InGaZnO₄ (amorphous, quench rate = 270 K/ps), Ga atom (bonded to 4 O; 3.45 Å from the defect) at interstitial H (charge +1; as a hydroxyl; nearest metals Ga at 2.4 Å, Zn at 2.4 Å, Zn at 2.6 Å, Zn at 2.9 Å and Zn at 3.2 Å) / HSE06 on r2SCAN geometries (remark: such values missed their lab check; a learned potential made the glass) / quadrupole coupling C_Q of ⁷¹Ga: 16.7 MHz
amorphous Si3N4 with 4.3 NH2 and 4.3 NH per nm², reaction N-H* + Hf(OtBu)4 → N-Hf(OtBu)3* + tBuOH (Hf(OtBu)4 = tetrakis(tert-butoxo)hafnium) at a full inhibitor layer of acetic acid (bound by AcOH + NH2* → C2H3O2* + NH3; 4.3 per nm²), less one molecule per cell,, 1.16 nm² cell / HSE06-D3(BJ)//r2SCAN+rVV10 (remark: not checked against measurements; crowded by its periodic images; its edge-sharing tetrahedra may be unusually reactive; one patch of a glass that a learned potential made; the slab has a lower form) / activation barrier (from the adsorbed state): 2.33 eV
cyclo[C(CH2CH3)(O)CHCHCHCHCH] adsorbed on Ru(0001) / optB88-vdW//rev-vdW-DF2 (remark: the same calculation in rev-vdW-DF2 missed its lab check) / formation energy (against CH4(g), H2O(g) and H2(g)): 5.68 eV
HF-exposed hydroxylated m-HfO₂(001) (starting surface 7.6 bridging OH/nm², HF uptake 0.9 per nm²), removal of one surface atom as H2O(g), 1.05 nm² cell / rev-vdW-DF2//r2SCAN+rVV10 (remark: not checked against measurements; an upper bound) / removal energy (at the easiest site found, with any ligands taken from the surface): 1.32 eV
the reaction CH2CCH* → CHCCH* + H* on Rh(211) / r2SCAN+rVV10//rev-vdW-DF2 (remark: the same calculation in rev-vdW-DF2 missed its lab check; the slab's lower magnetic state isn't used) / activation barrier from the adsorbed reactant: 0.62 eV
nitrided SiO2 on Si(001), Si dangling bond (backed by three Si, a model of the Pb1 centre) near the interface, 0.6 Å into the Si from interface 2, Fermi level at the VBM of Si, against H2 molecules / HSE06 (remark: one site in one model; not checked against measurements) / formation energy from the H-passivated site (charge +1): 1.36 eV / formation energy from the H-passivated site (charge 0): 1.24 eV / formation energy from the H-passivated site (charge -1): 2.12 eV
F/a-SiO₂ at 4.1 F atoms nm⁻², Cl atom (bonded to Hf; one of 4 alike) of intact adsorbed HfCl4, coverage 0.69 per nm² / r2SCAN ΔSCF on r2SCAN+rVV10 geometries (remark: its lab check passed, but had no case like this; one small patch, and a learned potential made the glass; the surface is metastable, as it has a lower form) / core-level Cl 2p3/2 binding energy (from the vacuum level of the adsorbate-free surface, calibrated to one measured line): 205.39 eV
gas-phase reaction SnH3(OtBu) → SnH3(OH) + Me2C=CH2 / PBE0-D3(BJ) (remark: not checked against measurements) / activation enthalpy at 298 K (one step): 234.6 kJ/mol / activation entropy at 298 K and 1 bar (one step): 18 J/(mol K)
a bilayer of WSSe (Se-W-S from the bottom) on MoSSe (S-Mo-Se from the bottom) with its upper layer shifted 5/6 of the cell's long diagonal from AbA AcA stacking, sites lettered from the bottom, anions in capitals, strained to a common lattice, AbA BaB is at 1/3 / r2SCAN+rVV10 (remark: not checked against measurements) / energy relative to AbA BaB stacking: 48.53 meV per unit cell / interlayer spacing between the facing atomic planes: 3.656 Å / electrostatic potential step (vacuum above minus below): 45.1 mV
cubic Mo₃Si (Pm-3n, cubic), silicon antisite on the molybdenum site paired with molybdenum interstitial, lowest such form found / PBEsol + dilute-defect thermodynamics with r2SCAN vibrations (remark: not checked against measurements) / log10 of the equilibrium concentration per lattice site at 400 °C (stoichiometric crystal): -43.3 / log10 of the equilibrium concentration per lattice site at 400 °C (0.2 at.% excess Mo): -50.2 / log10 of the equilibrium concentration per lattice site at 400 °C (0.2 at.% excess Si): -36.4
3C-SiC (F-43m), Y on C's site / r2SCAN with HSE06 band edges (remark: an unsure finite-size correction; less sure for a partly filled d or f shell; this method missed its lab check) / transition level above valence band (+4/+3): 0.36 eV / transition level below conduction band (+4/+3): 1.86 eV / transition level above valence band (+3/+2): 1.10 eV / transition level below conduction band (+3/+2): 1.13 eV
gas-phase reaction BiCl2(OtBu) → BiCl2 + OtBu / a collision-limit estimate on ωB97M-V//PBE0-D3(BJ) (remark: not checked against measurements) / log10 of an upper bound on the high-pressure rate constant in s⁻¹ (200 °C): -8.1 / log10 of an upper bound on the high-pressure rate constant in s⁻¹ (300 °C): -3.3 / log10 of an upper bound on the high-pressure rate constant in s⁻¹ (400 °C): 0.1
molybdenum deposition via Mo(CO)₆(g) → Mo(s) + 6 CO(g) / optB88-vdW//rev-vdW-DF2 (remark: this method missed its lab check, putting depositions too far uphill) / electronic reaction energy: 5.06 eV / reaction free energy with each gas at 1 bar (200 °C): 1.31 eV / reaction free energy with each gas at 1 bar (300 °C): 0.59 eV / reaction free energy with each gas at 1 bar (400 °C): -0.11 eV
the gas-phase reaction HfCp2Cl2 + SiH3OH → Hf(OSiH3)CpCl2 + CpH, second reactant: a molecular model of a lone silanol, in its smallest model; surface modeled: silica / ωB97M-V//ωB97X-D3(BJ) / Eckart tunneling factor at the highest transition state (100 °C): 2.8 / Eckart tunneling factor at the highest transition state (200 °C): 1.8 / Eckart tunneling factor at the highest transition state (300 °C): 1.5 / Eckart tunneling factor at the highest transition state (400 °C): 1.3
clean RuAl(110), surface Ru atom (bonded to 6 Al and 4 Ru, and to C and O of the adsorbate; 0.1 Å above the adsorbate-free surface's top heavy atom) beside intact adsorbed CF3COOH, coverage 1.00 per nm² / r2SCAN on r2SCAN+rVV10 geometries / Bader charge of Ru (ground state): -1.19 e / Bader charge of Ru (with the core hole, counting its charge): -1.18 e
POF₃* → PF₂O* + F* on Ir(111) / optB88-vdW//rev-vdW-DF2 (remark: the same calculation in rev-vdW-DF2 missed its lab check) / activation barrier from the adsorbed reactant: 0.36 eV / energy of the transition state relative to the gas-phase reactant: -0.06 eV
hydroxylated monoclinic ZrO2(-111), with 2.3 terminal OH, 2.3 bridging OH and 2.3 H2O per nm², reaction O-H* + HfCl4 → O-HfCl3* + HCl (first ligand exchange), 1.33 nm² cell / HSE06-D3(BJ)//r2SCAN+rVV10 (remark: r2SCAN+rVV10 missed its lab check on barriers; a higher saddle may lie on the way; a lower path may exist) / transition-state energy (relative to the separated reactants): -1.48 eV / reverse barrier (from the adsorbed products): 1.03 eV
gas-phase reaction Zn(nBu)Cl → ZnHCl + C4H8, C4H8: 1-butene / CCSD(T)//PBE0-D3(BJ) (remark: not checked against measurements) / reaction enthalpy at 298 K: 110.9 kJ/mol
diamond cubic Si, substitutional gallium atom neighboring a substitutional boron atom (GaSi–BSi), charge -1, spin 1/2, about C3v symmetry, nucleus: Ga with 1 B at 2.32 Å and 3 Si at 2.42 to 2.43 Å, part of the defect, 2.32 Å from the atom with the most spin / r2SCAN on HSE06 geometries (remark: probably depends on the cell's size) / net spin on the atom (in its Voronoi cell): 0.086 electrons
polar orthorhombic (Pca21) HfO2 with Ni on 6.25% of the cation sites and compensating vacancies on 3.12% of the O sites, stress-free, one quasi-random Hf30Ni2O62 cell, uniform polarization reversal with the polar and spacer layers swapping roles / HSE06 on r2SCAN+rVV10 geometries (remark: not checked against measurements; may be too low, as this method's own top may lie elsewhere; another path to the same state is lower) / switching barrier: 70.0 meV per formula unit
[SbOCl(OH)₄]2- in aqueous media, octahedral, singlet / ωB97M-V/SMD//B3LYP-D4 with no outer waters / HOMO energy: -9.387 eV / LUMO energy (may be a diffuse state): 0.383 eV / continuum solvation energy: -885.4 kJ/mol / dipole moment (about the center of mass): 0.20 D